{"formula": "monoclinic Al3InB2P2As4", "sg": "No. 5", "xc": "PBE", "remark": "doubtful", "CBM effective mass [m_0]": 0.21}
{"formula": "GeSb2Se4", "sg": "R3m", "xc": "rev-vdW-DF2", "remark": "doubtful: the gap is so narrow that the bands may be inverted", "CBM effective mass [m_0]": 0.16}
{"formula": "monoclinic ZnTiO3", "sg": "No. 12", "xc": "r2SCAN+D3(BJ)", "remark": "doubtful", "CBM effective mass [m_0]": 0.91}
{"formula": "monoclinic Be2ZnCdO4", "sg": "No. 6", "xc": "LDA", "CBM effective mass [m_0]": 0.33}
{"formula": "trigonal HgTiN2", "sg": "No. 156", "xc": "GLLB-SC", "CBM effective mass [m_0]": 0.45}
{"formula": "tetragonal ScSiGeNbO8", "sg": "No. 119", "xc": "mBJ", "remark": "doubtful", "CBM effective mass [m_0]": 3.97}
{"formula": "monoclinic CdZn5Te3Se3", "sg": "No. 8", "xc": "LDA", "CBM effective mass [m_0]": 0.08}
{"formula": "trigonal Ga6PN5", "sg": "No. 157", "xc": "WC", "CBM effective mass [m_0]": 0.13}
{"formula": "rhombohedral AlInO3", "sg": "No. 161", "xc": "r2SCAN+D3(BJ)", "CBM effective mass [m_0]": 0.30}
{"formula": "trigonal PtS2", "sg": "No. 164", "case": "freestanding sheet, 2 layers", "xc": "LDA", "CBM effective mass [m_0]": 0.35}
{"formula": "rhombohedral ordered Cd0.2Zn0.8S", "sg": "No. 160", "xc": "PBEsol", "CBM effective mass [m_0]": 0.16}
{"formula": "rhombohedral Sr2Pt3O8", "sg": "No. 166", "xc": "PBE", "CBM effective mass [m_0]": 2.08}
{"formula": "SnPtS2Se2", "sg": "Pm", "xc": "LDA", "CBM effective mass [m_0]": 0.42}
{"formula": "HfGeO4", "sg": "C2/m", "xc": "PBEsol", "CBM effective mass [m_0]": 0.48}
{"formula": "rhombohedral WSSe", "sg": "No. 160", "case": "freestanding sheet, 2 layers", "xc": "LDA", "remark": "doubtful", "CBM effective mass [m_0]": 0.36}
{"formula": "monoclinic ordered Cd0.25Zn0.75O", "sg": "No. 8", "xc": "PBEsol", "remark": "doubtful: the gap is so narrow that the bands may be inverted", "CBM effective mass [m_0]": 0.07}
{"formula": "SiS2", "sg": "P42/nmc", "case": "sheet, 3 layers", "xc": "PBE+D3(BJ)", "CBM effective mass [m_0]": 0.27}
{"formula": "monoclinic ordered Sb2Se1.5Te1.5", "sg": "No. 6", "case": "freestanding sheet, 1 layer", "xc": "PBE+D3(BJ)", "CBM effective mass [m_0]": 0.11}
{"formula": "triclinic Y5In3O12", "sg": "No. 1", "xc": "PBEsol", "CBM effective mass [m_0]": 0.41}
{"formula": "trigonal CsScMoWO8", "sg": "No. 156", "xc": "RPBE", "CBM effective mass [m_0]": 1.34}
{"formula": "trigonal SnGeTi2O8", "sg": "No. 143", "xc": "LDA+U", "CBM effective mass [m_0]": 1.57}
{"formula": "WMoO6", "sg": "Pmc21", "case": "sheet, 2 layers", "xc": "rev-vdW-DF2", "CBM effective mass [m_0]": 0.51}
{"formula": "W3MoS4Te3Se", "sg": "Pm", "xc": "rev-vdW-DF2", "CBM effective mass [m_0]": 0.54}
{"formula": "trigonal Hg3Mg3SeS5", "sg": "No. 157", "xc": "PBEsol", "CBM effective mass [m_0]": 0.10}
{"formula": "BaPbTiSnO6", "sg": "F-43m", "xc": "MS2", "remark": "doubtful", "CBM effective mass [m_0]": 0.69}
{"formula": "monoclinic KNa2N9", "sg": "No. 12", "xc": "LDA", "CBM effective mass [m_0]": 1.10}
{"formula": "orthorhombic Pb3S2Se", "sg": "No. 71", "xc": "PBEsol", "remark": "doubtful: the gap is so narrow that the bands may be inverted", "CBM effective mass [m_0]": 0.11}
{"formula": "rhombohedral SnAl2GeO6", "sg": "No. 146", "xc": "PBE", "CBM effective mass [m_0]": 0.72}
{"formula": "SnSSe", "sg": "P2/m", "case": "sheet, 3 layers", "xc": "PBE+D3(BJ)", "CBM effective mass [m_0]": 0.37}
{"formula": "ScInSi2O7", "sg": "C2", "xc": "WC", "CBM effective mass [m_0]": 0.53}
{"formula": "hexagonal ordered Ge1.5Sn1.5N4", "sg": "No. 174", "xc": "rev-vdW-DF2", "CBM effective mass [m_0]": 0.16}
{"formula": "trigonal ordered Sc0.5In0.5N", "sg": "No. 156", "xc": "PBEsol", "CBM effective mass [m_0]": 0.20}